First-principles data

delta-SnAu by LDA -> Debye temperature from elastic constants 171.9 K
Cu2CdGeTe4 (I-4), under biaxial strain of -3% in the (001) plane by r2SCAN -> cell volume per atom 28.0 Å³/atom
AlTa2W8 (C2/m) by PET-MAD-S 1.6 (machine-learned potential) -> cell volume per atom 16.2 Å³/atom
Sc4GeSe3 (Cmmm) by MVS -> D(E) averaged from about 0.2 eV below to about 0.2 eV above EF 0.421 states/eV per atom
NdCN2F (Cmcm) by MS1 -> magnetic moment per atom 0.60 μ_B/atom
Lu2C3N6 (C2/m) by r²SCAN+rVV10 -> calculated E_gap 2.75 eV
Sc4PtCu2Ga (R-3m) by PBEsol+SOC -> D(E) averaged from about 0.2 eV below to about 0.2 eV above EF 0.744 states/eV per atom
YbScRh2Te2 (P-4m2), under biaxial strain of -0.5% in the (001) plane by PBEsol -> cell volume per atom 20.8 Å³/atom
Lu2S3 (Pnma) by HSE06+D3(BJ) -> calculated minimum direct energy gap 1.462 eV
β-tetrathiafulvalene (C6H4S4) by PET-OMat-S+D3(BJ) (machine-learned potential) (remark: without LO-TO splitting) -> ω_max(Γ) 3166 1/cm
dolomite-type Mg0.5Cd0.5CO3, -4.5% axial strain in the [11-20] direction by r2SCAN (remark: doubtful) -> directionally averaged hole effective mass (harmonic mean) 2.486 m_0
C12H12S4 (P2_1/c), at p = 8 GPa by TASK -> electron band mass 3.46 m_0
BaTaNO2 (Imma) by BLYP (remark: doubtful: it includes the strain energy of another functional's geometry) -> formation energy per atom -2.61 eV atom⁻¹
NaLi2AcSb2 (P-3m1) by PBEsol -> Debye temperature from elastic constants 266.6 K
Mg2SnS2Te (P3m1) by r2SCAN -> directionally averaged hole effective mass (harmonic mean) 0.467 m_0
Zn5In2S8 (I-4m2), +1.6% axial strain in the [110] direction by HSE06 -> electron band mass 0.20 m_0
rutile NbO2 (P42/mnm) by HSE06 -> D(E) averaged from about 0.2 eV below to about 0.2 eV above EF 0.316 states/eV per atom, Hill-averaged shear modulus GH 119.1 GPa, E_VRH 311.5 GPa, ΔE (vs. I41/a phase) 76.73 meV atom⁻¹, ν_VRH 0.308, longitudinal sound speed in the polycrystalline material 8.485 km/s [experiment: NbO2 (tetragonal, I41/a): shear modulus = 97.19 GPa (296 K, Hill average from single-crystal constants, ultrasonic pulse), Poisson's ratio = 0.318 (298 K, Hill average from single-crystal constants, ultrasonic pulse), longitudinal speed of sound = 7.877 km/s (298 K, Hill average from single-crystal constants, ultrasonic pulse)]
PF3 (Ama2), under biaxial strain of -0.75% in the (100) plane by r²SCAN+D3(BJ) -> cell volume per atom 16.1 Å³/atom
RuP4 (C2221) by HSE06 -> electron band mass 0.33 m_0
FeTlO3 (R-3) by r2SCAN -> a 4.950 angstrom, mass per unit volume 6.827 g/cm³, average distance from each atom to its closest neighbor 1.956 angstrom, minimum distance from Fe to its nearest neighbors 1.844 angstrom, longest Fe bond length in the first coordination shell 1.847 angstrom
C10H8I2N2Ni (C2/c) by HSE06 (remark: doubtful) -> electron band mass 4.56 m_0
MgHgBeS3 (P3m1) by PET-OMAD-S+D3(BJ) (machine-learned potential) -> Hill-averaged shear modulus GH 20.25 GPa, E_VRH 55.28 GPa, elastic constant C11 89.00 GPa, elastic constant C12 51.07 GPa, elastic constant C13 50.98 GPa, elastic constant C33 141.0 GPa
PtAlO4 (Pmmm) by PBEsol -> calculated E_gap 0.00 eV
Ni3Pt4Cu (P4/mmm) by optB88-vdW -> magnetic moment per atom 0.35 μ_B/atom